Computed values

reaction Rh(acac)(cod)(g) + 63/2 O3(g) → Rh(s) + 11 CO2(g) + 2 CO(g) + 63/2 O2(g) + 19/2 H2O(g), acac: acetylacetonate, cod: 1,5-cyclooctadiene
functional: ωB97M(2) with measured sublimation enthalpies
remark: the same calculation in ωB97M-V missed its lab check
enthalpy of reaction at 298 K: -125.00 eV

reaction MoCp(CO)2(NO)(g) + 5 O2(g) → Mo(s) + 6 CO2(g) + CO(g) + 5/2 H2(g) + 1/2 N2(g)
functional: ωB97M(2) with measured sublimation enthalpies
remark: the same calculation in ωB97M-V missed its lab check
enthalpy of reaction at 298 K: -22.65 eV

reaction Ru(acac)3(g) + 9 Zn(C2H5)2(g) → Ru(s) + 9 Zn(g) + 45/2 C2H4(g) + 6 CO(g) + 21/2 H2(g), acac: acetylacetonate
functional: ωB97M-V with measured sublimation enthalpies
remark: this method missed its lab check
enthalpy of reaction at 298 K: 24.98 eV

reaction Ir(cod)Cp(g) + 13 HCOOH(g) → Ir(s) + 26 CO(g) + 43/2 H2(g), cod: 1,5-cyclooctadiene
functional: ωB97M(2) with measured sublimation enthalpies
remark: the same calculation in ωB97M-V missed its lab check
enthalpy of reaction at 298 K: 20.17 eV